First-principles data

r2SCAN+rVV10 run on Bi5SbSe6 (P3m1) (remark: doubtful: it includes the strain energy of another functional's geometry) finished: ΔEf = -0.32 eV per atom
PBE run on marcasite iron ditelluride (Pnnm), -3% [010] uniaxial strain, lateral dimensions fixed (remark: without LO-TO splitting) finished: ω_max(Γ) = 285 cm^-1
LAK run on Ta2Nb2WC5 (R-3m) finished: DOS within ~0.2 eV of EF = 0.346 states/eV per atom
PBEsol run on ordered In0.5Ga0.5N (Cm), biaxially strained by +1.2% in the (010) plane finished: length of lattice vector a = 12.58 Å, cell parameter along the b axis = 3.310 Å, unit cell dimension c = 8.038 Å, density = 6.549 g/cm^3, average nearest-neighbor distance ⟨dNN⟩ = 2.008 Å, shortest center-to-vertex distance in the N coordination polyhedron = 1.951 Å